DFT results

Fe5Ge2B(001) slab (I4/mcm) / r²SCAN / surface energy: 1.27 J m-2
Cu10In7(110) slab (C2/m) / r²SCAN / surface energy: 1.04 J m-2
TiGaAl2(101) slab (I4/mmm) / r²SCAN / surface energy: 1.74 J m-2
NaSn4Se8 (P-3m1), (0001) surface / r2SCAN+rVV10 / surface energy: 0.20 J m-2
Ta5W(100) slab (C2/m) / r2SCAN+rVV10 / surface energy: 3.05 J m-2
MnFeGa2(100) slab (I4/mmm) / r2SCAN+rVV10 / surface energy: 1.71 J m-2
K6CoS4(0001) slab (P63mc) / r²SCAN (remark: may be polar) / surface energy: 0.37 J m-2
harmunite (calcium ferrite), (101) facet / r²SCAN / surface energy: 1.24 J m-2